DFT results

When the elementary step SiH3CH3* → CH3* + SiH3* over the Si termination of CoSi2(111) in the presence of preadsorbed chlorine (9.9 atoms/nm²) (1.12 nm² cell) is calculated with r²SCAN+rVV10//rev-vdW-DF2 (remark: the same calculation in rev-vdW-DF2 missed its lab check on clean surfaces' barriers; the layer has a lower arrangement that the search missed; the surface itself rearranges; may include a further rebuilding of the surface; no saddle, and the path may rise further), the highest energy on the proposed pathway, relative to the vapour-phase reactant is 3.27 eV. When the surface reaction SiH3CH3_ad → SiH2CH3_ad + H_ad on Si-terminated WSi2(112) (tetragonal phase) in the presence of 18.5 coadsorbed W per nm² (1.24 nm² cell) is calculated with rev-vdW-DF2 (remark: this method missed its lab check on clean surfaces' barriers; the barrier may be far too high, as the path may not begin at the reactant's lowest pose; the layer is metastable; the barrier may be far too high, as the top wasn't joined to the reactant; no saddle, as the path falls straight to the products), the highest energy on the proposed pathway, relative to the vapour-phase reactant is -2.29 eV. We ran r²SCAN+rVV10//rev-vdW-DF2 on the reaction O3* → O2* + O* on Rh(211) precovered with 1.7 (MeCp) per nm² (1.78 nm² cell) (remark: the same calculation in rev-vdW-DF2 missed its lab check on clean surfaces' barriers; the layer has a lower arrangement that the search missed; no saddle was found on the path; the slab's lower magnetic state isn't used) and found that its highest energy on the proposed pathway, relative to the vapour-phase reactant is -3.59 eV. We ran optB88-vdW//rev-vdW-DF2 on the reaction Br2* → 2 Br* on Mo/Si-terminated tetragonal MoSi2(110) (remark: the same calculation in rev-vdW-DF2 missed its lab check; no saddle, as the path falls straight to the products; a reactant or product has no intact minimum) and found that its highest energy on the proposed pathway, relative to the vapour-phase reactant is -1.62 eV. When Al(C2H5)3* → Al(C2H5)2* + C2H5* on Al/Co-terminated CoAl(110) with 17.6 Co/nm² preadsorbed (0.91 nm² cell) is calculated with optB88-vdW//rev-vdW-DF2 (remark: the same calculation in rev-vdW-DF2 missed its lab check on clean surfaces' barriers; the barrier may be far too high, as the path may not begin at the reactant's lowest pose; the barrier may be far too high, as the top wasn't joined to the reactant; the barrier may be too low, as DFT didn't follow the whole path; no saddle, as the path falls straight to the products), the highest energy on the proposed pathway, relative to the vapour-phase reactant is -1.13 eV. We ran RPBE//rev-vdW-DF2 on TiBr4(ads) → TiBr3(ads) + Br(ads) on C54 TiSi2(111) (Si termination, N(CH3)2 precoverage 3.7 nm⁻²) (1.36 nm² cell) (remark: the surface itself rearranges; the layer rearranges into a higher form than its reference, and a lower one may exist; the barrier may be far too high, as the top wasn't joined to the reactant; no saddle, as the path falls straight to the products) and found that its highest energy on the proposed pathway, relative to the vapour-phase reactant is 2.75 eV.